crystal  space group  case  theory  remark  result
calcium oxide (CaO)  P6₃/mmc  (112̄0) surface, 9.9-Å-thick slab  LDA  -  ionization energy 4.23 eV
Ag₅Te₂Se (110)  C2/c  8.7-Å-thick slab  r²SCAN  -  ionization energy 5.38 eV
OsSi2  Cmce  Mn substituting for Os (site 2 of 2), 1 in 8  BEEF-vdW  doubtful: it includes the strain energy of another functional's geometry  substitution energy 0.50 eV
Fe6Co  I4/mmm  -  r²SCAN  -  net magnetic moment 2.53 μB/atom